At the transition-state theory on r²SCAN+rVV10 level, the reaction Hf(NEtMe)4 → HfC12H32N4* (in which the surface's N-Si bond parts; Hf(NEtMe)4 = tetrakis(ethylmethylamido)hafnium) on a-Si3N4 surface bearing 4.3 NH2 groups and 4.3 NH groups per nm² (2.33 nm² cell, gas at 10 Pa) (remark: this method missed its lab check on sticking probabilities; its edge-sharing tetrahedra may be unusually reactive; one patch of a glass that a learned potential made; other bonds change too; the slab has a lower form; with estimated vibrations) shows a log10 of the frequency factor for reaction of the adsorbed molecule in s⁻¹ at 250 °C of 12.5 and a base-10 logarithm of the unimolecular rate constant from the adsorbed state in s⁻¹ at 250 °C of -0.9.

At the transition-state theory on r²SCAN+rVV10 level, the reaction O-[C4H12NSi]* + Hf(OtBu)4 → O-Hf(OtBu)3* + [C4H12NSi]OtBu (Hf(OtBu)4 = tetrakis(tert-butoxo)hafnium) at a full inhibitor layer of bis(dimethylamino)dimethylsilane (bound by SiMe2(NMe2)2 + H* → SiC4H12N* + C2H7N; 1.7 per nm²), less one molecule per cell, on amorphous HfO2 with 6.7×10¹⁴ OH/cm² (1.19 nm² cell, gas at 10 Pa) (remark: not checked against measurements; crowded by its periodic images; from a constrained structure, not a true saddle; one patch of a glass that a learned potential made; with estimated vibrations) shows a log10 of the frequency factor for reaction of the adsorbed molecule in s⁻¹ at 250 °C of 9.5 and a base-10 logarithm of the unimolecular rate constant from the adsorbed state in s⁻¹ at 250 °C of -2.2.

At the transition-state theory on r²SCAN+rVV10 level, the reaction [C5H7O2]* + Ru(EtCp)2 → EtCp* + [C5H7O2]Ru(EtCp)* (Ru(EtCp)2 = bis(ethylcyclopentadienyl)ruthenium) at a full inhibitor layer of acetylacetone (enol) (bound by Hacac → C5H7O2* + ½ H2; 3.3 per nm²) on clean (110) surface of molybdenum (1.54 nm² cell, gas at 10 Pa) (remark: not checked against measurements; from a constrained structure, not a true saddle; with estimated vibrations) shows a log10 of the frequency factor for reaction of the adsorbed molecule in s⁻¹ at 250 °C of 12.9 and a base-10 logarithm of the unimolecular rate constant from the adsorbed state in s⁻¹ at 250 °C of -37.9.

At the transition-state theory on r²SCAN+rVV10 level, the reaction RuCp2 → C10H9Ru* + H* (by C-H scission, on the surface's metal atoms; RuCp2 = bis(cyclopentadienyl)ruthenium) at a full inhibitor layer of acetic acid (bound by AcOH → C2H3O2* + ½ H2; 5.6 per nm²) on clean TiN(100) (1.78 nm² cell, gas at 10 Pa) (remark: not checked against measurements; from a constrained structure, not a true saddle; with estimated vibrations) shows a log10 of the frequency factor for reaction of the adsorbed molecule in s⁻¹ at 250 °C of 12.8 and a base-10 logarithm of the unimolecular rate constant from the adsorbed state in s⁻¹ at 250 °C of -33.1.

According to transition-state theory on r²SCAN+rVV10, the reaction Mo(NtBu)2(NMe2)2 → Mo(NtBu)(NMe2)2* + NtBu* (Mo(NtBu)2(NMe2)2 = bis(tert-butylimido)bis(dimethylamido)molybdenum) on clean (110) surface of tungsten (1.48 nm² cell, gas at 10 Pa) (remark: this method missed its lab check on sticking probabilities; other bonds change too; the saddle covers only part of the step; with estimated vibrations) has a log10 of the frequency factor for reaction of the adsorbed molecule in s⁻¹ at 250 °C of 14.0 and a base-10 logarithm of the unimolecular rate constant from the adsorbed state in s⁻¹ at 250 °C of 10.3.

According to transition-state theory on r²SCAN+rVV10, the reaction [C6H17N2Si]* + Ru(C6H6)(chd) → [C6H17N2Si]Ru(C6H6)* + chd (Ru(C6H6)(chd) = (benzene)(1,3-cyclohexadiene)ruthenium) at a full inhibitor layer of bis(dimethylamino)dimethylsilane (bound by SiMe2(NMe2)2 → SiC6H17N2* + ½ H2; 1.9 per nm²) on clean (0001) surface of ruthenium (1.57 nm² cell, gas at 10 Pa) (remark: not checked against measurements; from a constrained structure, not a true saddle; the true top may be higher; with estimated vibrations) has a log10 of the frequency factor for reaction of the adsorbed molecule in s⁻¹ at 250 °C of 12.9 and a base-10 logarithm of the unimolecular rate constant from the adsorbed state in s⁻¹ at 250 °C of -14.9.

According to transition-state theory on r²SCAN+rVV10, the reaction [C2H3O2]* + AlMe2(OiPr) → Me* + [C2H3O2]AlMe(OiPr)* (AlMe2(OiPr) = isopropoxodimethylaluminium) at a full inhibitor layer of acetic acid (bound by AcOH + OH* → C2H3O2* + H2O; 5.4 per nm²), less one molecule per cell, on amorphous Al2O3 with 7.2×10¹⁴ OH/cm² (1.11 nm² cell, gas at 10 Pa) (remark: not checked against measurements; an unconfirmed saddle; one patch of a glass that a learned potential made; the reference layer relaxed to a lower form; the slab has a lower form; with estimated vibrations) has a log10 of the frequency factor for reaction of the adsorbed molecule in s⁻¹ at 250 °C of 13.1 and a base-10 logarithm of the unimolecular rate constant from the adsorbed state in s⁻¹ at 250 °C of -7.3.

At the transition-state theory on r²SCAN+rVV10 level, the reaction [C4H7O2]* + Ru(EtCp)2 → EtCp* + [C4H7O2]Ru(EtCp) (Ru(EtCp)2 = bis(ethylcyclopentadienyl)ruthenium) at a full inhibitor layer of butanoic acid (bound by nPrCOOH + OH* → C4H7O2* + H2O; 3.4 per nm²), less one molecule per cell, on amorphous SiO2 with 4.1 OH per nm² (1.45 nm² cell, gas at 10 Pa) (remark: not checked against measurements; from a constrained structure, not a true saddle; one patch of a glass that a learned potential made; the slab has a lower form; with estimated vibrations) shows a log10 of the frequency factor for reaction of the adsorbed molecule in s⁻¹ at 250 °C of 11.1 and a base-10 logarithm of the unimolecular rate constant from the adsorbed state in s⁻¹ at 250 °C of -27.9.

According to transition-state theory on r²SCAN+rVV10, the reaction [C2HN3]H* + RuO4 → [C2HN3]ORuO2(OH)* at a full inhibitor layer of 1,2,4-triazole (bound by triazole → C2H2N3* + ½ H2; 5.4 per nm²) on clean (111) surface of copper (1.48 nm² cell, gas at 10 Pa) (remark: not checked against measurements; from a constrained structure, not a true saddle; with estimated vibrations) has a log10 of the frequency factor for reaction of the adsorbed molecule in s⁻¹ at 250 °C of 12.3 and a base-10 logarithm of the unimolecular rate constant from the adsorbed state in s⁻¹ at 250 °C of 0.3.

At the transition-state theory on r²SCAN+rVV10 level, the reaction [C6H5N]H* + Ru(EtCp)2 → [C6H5N]Ru(EtCp)* + EtCpH (Ru(EtCp)2 = bis(ethylcyclopentadienyl)ruthenium) at a full inhibitor layer of aniline (bound by aniline → C6H6N* + ½ H2; 2.0 per nm²), less one molecule per cell, on clean (0001) surface of cobalt (1.47 nm² cell, gas at 10 Pa) (remark: not checked against measurements; with estimated vibrations) shows a log10 of the frequency factor for reaction of the adsorbed molecule in s⁻¹ at 250 °C of 13.1 and a base-10 logarithm of the unimolecular rate constant from the adsorbed state in s⁻¹ at 250 °C of -9.8.

At the transition-state theory on r²SCAN+rVV10 level, the reaction HfCl4 → HfCl3* + Cl* on hydroxylated m-ZrO2(-111) with 4.5 bridging OH/nm² (1.33 nm² cell, gas at 10 Pa) (remark: this method missed its lab check on sticking probabilities; an unconfirmed saddle; includes a rearrangement of the surface; the saddle may be that of another motion; with estimated vibrations) shows a log10 of the frequency factor for reaction of the adsorbed molecule in s⁻¹ at 250 °C of 13.2 and a base-10 logarithm of the unimolecular rate constant from the adsorbed state in s⁻¹ at 250 °C of -0.4.

According to transition-state theory on r²SCAN+rVV10, the reaction O-H* + RuO4 → O-RuO3(OH)* on a-MoO3 with 4.1 OH/nm² (Mo native oxide model) (1.46 nm² cell, gas at 10 Pa) (remark: this method missed its lab check on sticking probabilities; an upper limit; from a constrained structure, not a true saddle; one patch of a glass that a learned potential made; with estimated vibrations) has a log10 of the frequency factor for reaction of the adsorbed molecule in s⁻¹ at 250 °C of 13.2 and a base-10 logarithm of the unimolecular rate constant from the adsorbed state in s⁻¹ at 250 °C of 4.2.